{"compound": "the reaction CCHCH2CHCCHCO* → CCHCH2CHCCHC* + O* on Pt(111)", "method": "optB88-vdW//rev-vdW-DF2", "remark": "the same calculation in rev-vdW-DF2 missed its lab check", "activation energy from the adsorbed reactant [eV]": 2.79}
{"compound": "amorphous In-Ga-Zn oxide (In:Ga:Zn = 1:3:6)", "system": "Zn atom (bonded to 5 O; to 4 O without the defect; 2.87 Å from the defect) at interstitial H (charge -1; as a hydroxyl; nearest metals Ga at 2.5 Å, Zn at 2.7 Å, Ga at 2.8 Å, Zn at 2.9 Å and In at 2.9 Å)", "method": "r2SCAN", "remark": "such values missed their lab check; a learned potential made the glass; metals trap two of the electrons, and in HSE06 such forms are almost never as stable as charge +1; includes a lasting rearrangement of the glass", "C_Q(⁶⁷Zn) [MHz]": 21.4, "η_Q": 0.27}